Compound	Symmetry	Case	Functional	Remark	Formation energy [eV]
BaITe	C2/m, #12	neutral vacancy on the I sublattice (V_I), 30-atom cell, chemical potentials of the pure elements	r2SCAN meta-GGA	-	2.92
Bi2Te3	-	neutral vacancy on the Bi sublattice (V_Bi) (5-fold site) in a sheet, in the bismuth-rich limit, using a cell of 30 atoms	GGA-PBEsol	-	1.79
La8Pt2Ru3	P-1, #2	neutral Pt-on-Ru antisite (Pt_Ru) (6-fold site), 26-atom cell, chemical potentials of the pure elements	r2SCAN meta-GGA	-	-1.90
N6NbTiZr4	P3m1, #156	neutral vacancy on the N sublattice (V_N) (site 5 of 6), 48-atom cell, chemical potentials of the pure elements	HSE06 hybrid DFT	doubtful: it includes the strain energy of another functional's geometry	2.19
P4Pd4Zr3	Immm, #71	neutral vacancy on the P sublattice (V_P) (8-fold site), 33-atom cell, chemical potentials of the pure elements	HSE06 hybrid DFT	doubtful: it includes the strain energy of another functional's geometry	2.46
ordered MoS1.5Te0.5	C2/m, #12	neutral vacancy on the Mo sublattice (V_Mo) (next to 4 S and 2 Te), 24-atom cell, chemical potentials of the pure elements	DFT-LDA	doubtful: it includes the strain energy of another functional's geometry	4.93
Au12InPd3	P4/mmm, #123	neutral vacancy on the Pd sublattice (V_Pd) (site 2 of 2), 32-atom cell, chemical potentials of the pure elements	MS1	doubtful: it includes the strain energy of another functional's geometry	0.76
F4H4O2RbV	C2/c, #15	neutral vacancy on the H sublattice (v_H) (site 1 of 2), 24-atom cell, chemical potentials of the pure elements	MS-PBEl	doubtful: it includes the strain energy of another functional's geometry	0.98
Ga6P3As2Sb	Pm	neutral As vacancy (site 2 of 2), 24-atom cell, from the pure elements	r2SCAN meta-GGA	-	3.44
Ag4BaPd2	I4/mmm, #139	neutral vacancy on the Ag sublattice (V_Ag), 28-atom cell, chemical potentials of the pure elements	r2SCAN meta-GGA	-	0.33
SnGe5	Pmm2	neutral Ge vacancy (site 7 of 7), 24-atom cell, Sn-rich	HSE06 hybrid DFT	doubtful: it includes the strain energy of another functional's geometry	2.85
MgScPdNi	F-43m	neutral Pd vacancy, 32-atom cell, from the pure elements	GGA-PBEsol	-	1.80
BeZnS2	I-42d	neutral Be vacancy, 32-atom cell, from the pure elements	DFT-LDA	doubtful: it includes the strain energy of another functional's geometry	4.68
CHfNbSn	P-3m1, #164	neutral vacancy on the Hf sublattice (V_Hf), 32-atom cell, chemical potentials of the pure elements	HSE06 hybrid DFT	doubtful: it includes the strain energy of another functional's geometry	4.25
Nb4AsP3	Cm	neutral Nb vacancy (site 1 of 8), 32-atom cell, from the pure elements	PET-OMat-S (machine-learned potential)	-	3.32
Ir3Pt3V2	P-6m2, #187	neutral Ir-on-vanadium antisite (Ir_V) (site 2 of 2), 24-atom cell, chemical potentials of the pure elements	PET-OMAD-S (machine-learned potential)	-	2.42